Computed values

At the HSE06 hybrid DFT level, zircon-type yttrium orthovanadate (+2% biaxial strain in the (100) plane) shows a theoretical direct gap E_g,dir of 4.498 eV, a hole eff. mass (directional harmonic avg.) of 4.166 m_0, an elastic strain energy of 9.850 meV per atom and an average in-plane stress (σ_xx + σ_yy)/2 (tensile > 0) of 5.905 GPa. In the lab, unstrained YVO4 (I41/amd) shows a band gap of 3.7 eV (phosphor host, Eu activated).
At the B1WC level, Pb4ZnS5 [I4] shows a theoretical direct gap E_g,dir of 1.973 eV.
According to B1WC, TeAsBr [C2/m] has a theoretical direct gap E_g,dir of 1.518 eV.
At the TASK level, Ga3B3P2Sb4 [Cm] shows a theoretical direct gap E_g,dir of 0.818 eV.